Compound  Theory  Remark  Result
WC (10-10) (P-6m2)/LiTa3O8 (110) (C2/c)  r2SCAN+rVV10 with HSE06 band edges  this method failed a lab check: a barrier's change between two metals on one substrate  electron Schottky barrier 0.23 eV; hole Schottky barrier 4.68 eV
Ir (111) on a scheelite-structured SrMoO4 (112) substrate  r2SCAN+rVV10 with HSE06 band edges  -  electron Schottky barrier 1.68 eV
HfN (100) (Fm-3m)/WSe2 (0001) (P63/mmc)  r2SCAN+rVV10 with HSE06 band edges  this method failed a lab check: a barrier's change between two metals on one substrate  electron Schottky barrier 0.37 eV; hole Schottky barrier 1.04 eV
RhGa/GaAs (100)  r2SCAN with HSE06 band edges  this method failed its lab check  electron Schottky barrier 0.59 eV; hole Schottky barrier 0.63 eV
Ti2Cu3/CdZnTe2 (001)  r2SCAN with HSE06 band edges  this method failed its lab check  electron Schottky barrier 0.18 eV; hole Schottky barrier 1.30 eV
K(110) on LaScO3(100) (orthorhombic perovskite structure)  r2SCAN+rVV10 with HSE06 band edges  -  electron Schottky barrier 1.42 eV
Zr (10-11) (P63/mmc)/InGaO3 (10-10) (P63/mmc)  r2SCAN+rVV10 with HSE06 band edges  this method failed a lab check: a barrier's change between two metals on one substrate  electron Schottky barrier -0.04 eV; hole Schottky barrier 3.33 eV
Ti5Si3 (10-10) (P63/mcm)/AlF3 (01-12) (R-3c)  r2SCAN+rVV10 with HSE06 band edges  this method failed a lab check: a barrier's change between two metals on one substrate  electron Schottky barrier 3.25 eV; hole Schottky barrier 7.49 eV
IrSi/Si (111), with S segregation  r2SCAN with HSE06 band edges  this method failed its lab check  electron Schottky barrier 0.44 eV; hole Schottky barrier 0.68 eV
WNi4/AlGaN2 (000-1)  r2SCAN with HSE06 band edges  this method failed its lab check  electron Schottky barrier 2.46 eV; hole Schottky barrier 1.72 eV
Pm-3m ThTe(110) on F-43m GaSb(110)  r2SCAN+rVV10 with HSE06 band edges  this method failed a lab check: a barrier's change between two metals on one substrate  electron Schottky barrier 0.80 eV; hole Schottky barrier -0.18 eV
Rh3Se8 on 4H-SiC(0001)  r2SCAN with HSE06 band edges  this method failed its lab check  electron Schottky barrier 0.74 eV; hole Schottky barrier 2.40 eV
Na/SiGe (100)  r2SCAN with HSE06 band edges  -  electron Schottky barrier 0.86 eV; hole Schottky barrier 0.17 eV
ZrSi/Si (110), with Mo segregation  r2SCAN with HSE06 band edges  this method failed its lab check  electron Schottky barrier 0.39 eV; hole Schottky barrier 0.73 eV
CaAg (010) (Cmcm)/CdS (10-10) (P63mc)  r2SCAN+rVV10 with HSE06 band edges  this method failed a lab check: a barrier's change between two metals on one substrate  electron Schottky barrier -0.26 eV; hole Schottky barrier 2.45 eV
TaN (10-10) (P-6m2)/CuInTe2 (001) (I-42d)  r2SCAN+rVV10 with HSE06 band edges  this method failed a lab check: a barrier's change between two metals on one substrate  electron Schottky barrier 0.73 eV; hole Schottky barrier 0.10 eV